First-principles data

DFT-r2SCAN predicts that slip by 1/2[1-10] on (110) in SiC [F-43m] has a slip vector length of 3.080 Å.